Computed values

- ordered LiCl0.5I0.5 in No. 166: PET-OMat-S (machine-learned potential) atomic volume 22.2 Å^3/atom
- Al8 C3 Si3 in No. 2, point defect V_Al× (site 1 of 4), cell size N_atoms = 28: PBEsol largest displacement of a host atom 0.340 Å
- Mn1 Ni1 S2 in No. 166: LDA lattice parameter a 3.333 Å, lattice parameter c 16.37 Å, density 5.622 g/cm^3, mean nearest-neighbour (NN) spacing 2.344 Å, closest atom–atom distance 2.330 Å
- SnSi3 in P-4m2, As substituting for Sn, 1 in 8: r2SCAN (remark: doubtful: it includes the strain energy of another functional's geometry) substitution energy E_sub 0.20 eV
- Mo1 S1 Se1 in No. 187, point defect P_Se, substitution level 1/8: r2SCAN+rVV10 substitution energy E_sub 1.42 eV
- 3R-molybdenum diselenide in No. 160, sheet, 3 monolayers: revTPSS (remark: doubtful) electron affinity 3.99 eV
- Cd2 Hg1 S2 Se1 in No. 156, point defect Al_Hg, substitution level 1/4: r2SCAN theoretical largest gap near E_F 0.821 eV, theoretical ε(lowest unoccupied) − ε(highest occupied) 0.000 eV
- Pd1 S3 Se1 Ta2 Te2, sheet: PBE N(E) within ~0.4 eV of E_F 0.257 states/eV per atom, E_mix (reference: PdTa2S3Se3 and PdTa2S3Te3 sheets of the same type) 2.315 meV atom⁻¹
- scheelite zirconium germanate, (001)-oriented surface, 7.9 Å thick film: BLYP theoretical lowest direct band-gap energy E_dir 3.921 eV
- 6H-zinc sulphide, (10-10)-oriented surface, 4.4 Å thick film: PBEsol mean nearest-neighbour (NN) spacing 2.178 Å, vertical distance between the film's topmost and bottommost nuclei 3.877 Å, closest atom–atom distance 2.069 Å
- Co1 Ni3 Si8 in No. 123, point defect Fe_Ni (site 2 of 2), substitution level 1/12: r2SCAN+rVV10 N(E) within ~0.4 eV of E_F 0.144 states/eV per atom
- alpha-ThSi2-type lanthanum disilicide, (100)-oriented surface, 10.7 Å thick film: r2SCAN+SOC N(E) within ~0.2 eV of E_F 0.489 states/eV per atom
- Al1 In5 N6 in No. 157, (10-10)-oriented surface, 10.4 Å thick film: MACE-MPA-0+D3(BJ) (machine-learned potential) surface formation energy 1.67 J m⁻²
- cubic K2SiF6 in Fm-3m, (110) surface, 11.7 Å film: HSE06@PBE electron affinity 1.27 eV
- Al1 As3 In2 in No. 119, (100)-oriented surface, 8.5 Å thick film: PBE0@PBE ionization energy 5.72 eV
- CoNiSi2 in Pmn21, (100) surface, 6.3 Å film: LDA E_vac − E_F 4.80 eV